Computed values

AlGaAs₂ (aluminum gallium arsenide) (P3m1, #156), (112̄0)-oriented surface, 4.0 Å film by GGA-PBEsol -> E_surf 0.60 J m⁻²
wurtzite BeSe (P63mc), (11-20) surface, 11.0 Å film by HSE03 -> computed band gap 3.81 eV [lab value: bulk BeSe (F-43m): band gap 4.0 eV]
C11b NbSi2 (I4/mmm) by r²SCAN -> density of states within about 0.2 eV of the Fermi energy 0.288 states/eV per atom, mean Fermi speed 7.233 10⁵ m/s
Re-Ru compound ReRu₃ (P6₃/mmc, #194), (0001)-oriented surface, 8.6 Å film by GGA-PBEsol -> average distance from each atom to its closest neighbor 2.549 Å, slab thickness d between the centres of the outermost atoms 6.307 Å, shortest interatomic contact 2.539 Å
antifluorite sodium selenide(110) surface, 19.3 Å film by DFT-LDA (remark: doubtful: the cell isn't fully relaxed) -> valence band maximum below the vacuum level 4.76 eV
hafnium disulphide, isolated sheet by DFT-LDA -> valence band maximum below the vacuum level 7.06 eV
LiCuInGaO₄ (P3m1, #156) by PBE+D3 (remark: doubtful: the cell and its end members may not have kept one structure) -> energy of mixing ΔE_mix (reference states: Cu₂InGaO₄ and Li₂InGaO₄, both in space group P3̄m1) -0.059 meV/atom
HfTi7Si8 (Pm), Al substituting for Si (site 8 of 8), 6.25% Al by r²SCAN -> density of states within about 0.4 eV of the Fermi energy 0.380 states/eV per atom